Calculated properties

amorphous InGaZnO4, In atom (bonded to 5 O at 2.10 to 2.18 Å), defect-free, quenched sample 4; LAK on r2SCAN geometries (remark: such values missed their lab check, which had only other elements; a learned potential made the glass); ¹¹⁵In nuclear quadrupole coupling constant (C_Q) 104 MHz